Simulation summary

As1 Ga1 In2 P2 in No. 44, (100) facet, 8.3 Å thick layer; LDA (remark: doubtful: it includes the strain energy of another functional's geometry); surface energy σ 0.79 J/m2
Ag2 Co1 Cu4 Rh1 in No. 129; r²SCAN; magnetization M 0.23 μ_B/atom
YSc2AlN4 in R3m, neutral Y vacancy, 32-atom cell; LDA; calculated largest Eg near the Fermi energy 0.433 eV; calculated gap between the highest occupied and lowest unoccupied levels 0.000 eV
NbW3S4Se4 in P3m1, neutral Se vacancy (site 3 of 4), 36-atom cell; GFN1-xTB (tight binding); mean density of states in a window of roughly ±0.4 eV centred on EF 0.295 states/eV per atom
O5 Sn1 W1 in No. 26; SevenNet-0 (machine-learned potential); cell volume per atom 18.5 Å³ per atom
Cu2 O1 in No. 224, neutral fluorine interstitial, calculated in a cell of 24 atoms; MS2; maximum local spin moment 0.162 Bohr magnetons
SnMoS2Se2 in P3m1, neutral Mo vacancy (site 2 of 2), 36-atom cell, from the pure elements; optB88-vdW (remark: doubtful: it includes the strain energy of another functional's geometry); E_form 4.51 eV
zinc-blende BeTe, (110) facet, 7.9 Å thick layer; HSE06; ionisation energy 5.81 eV
Cu1 O1 in No. 131, (101) facet, 10.1 Å thick layer; PBE+D3(BJ); mean density of states in a window of roughly ±0.2 eV centred on EF 0.582 states/eV per atom
VGe2 in P6222, (0001) surface, 8.8 Å film; LDA (remark: doubtful: it includes the strain energy of another functional's geometry); surface energy σ 1.90 J/m2
Co1 Fe1 Ni1 Pt1 in No. 6; PBEsol; mean density of states in a window of roughly ±0.4 eV centred on EF 1.087 states/eV per atom; spin polarisation in the vicinity of the Fermi level -41.11 %; maximum local spin moment 2.753 Bohr magnetons
ordered Sn₀.₅Ge₀.₅ in No. 156; optB88-vdW; mean density of states in a window of roughly ±0.4 eV centred on EF 0.155 states/eV per atom
ordered AgTaS₁.₅Te₁.₅ in No. 38, arsenic-for-sulfur substitution (3-fold site), As doping level: 16.7%; r²SCAN+rVV10; mean density of states in a window of roughly ±0.4 eV centred on EF 0.227 states/eV per atom
InGaSSe in R3m; PBE+D3(BJ); lattice constant a 3.802 Å; unit cell dimension c 24.18 Å; ρ 4.863 g cm⁻³; avg. NN distance rNN 2.510 Å; avg. interlayer spacing 8.061 Å
CoPd in P-3m1, (10-10) surface, 9.1 Å film; LDA; surface energy σ 2.07 J/m2
Sn3SiO8 in Cmmm; HSE06; calculated band gap Eg 3.11 eV
fergusonite YNbO4 in C2/c, (010) surface, 16.6 Å film; PBE; avg. NN distance rNN 1.945 Å; slab thickness d between the centres of the outermost atoms 15.79 Å; minimum interatomic distance 1.846 Å
Ga1 Ge2 Sb1 Se1 Te4 in No. 156, tin-for-antimony substitution, substitution level 1/4; rVV10; calculated gap between the highest occupied and lowest unoccupied levels 0.000 eV
C1 Nb1 in No. 194, (101̄0) facet, 16.2 Å thick layer; r²SCAN; mean density of states in a window of roughly ±0.2 eV centred on EF 0.433 states/eV per atom
C1 Si9 in No. 160, neutral silicon vacancy (site 3 of 9), calculated in a cell of 40 atoms; PBEsol; average outward relaxation of the first-neighbor shell around the defect -0.107 Å; maximum change in position of a host atom 0.465 Å
B1 PbSe, neutral selenium self-interstitial, in the lead-rich limit, using a cell of 32 atoms; PET-OMat-S (machine-learned potential); E_form 2.96 eV
ordered GaP₀.₇₅As₀.₂₅ in No. 115, lead-for-gallium substitution (next to 4 P), substitution level 1/16; RPBE; calculated largest Eg near the Fermi energy 0.582 eV; calculated gap between the highest occupied and lowest unoccupied levels 0.000 eV [experiment: GaP0.75As0.25 (alloy, F-43m): band gap = 2.12 eV (300 K, indirect, single-crystal epitaxial film, optical measurement)]
hcp Y in P63/mmc, (11-20) surface, 10.8 Å film; MEAM (force field); surface energy σ 1.59 J/m2
ordered In₀.₂₅Al₀.₇₅, (0001) slab, ≈8 Å thick, In → Cd substitution at the outermost In sites; RPBE; calculated band gap Eg 0.00 eV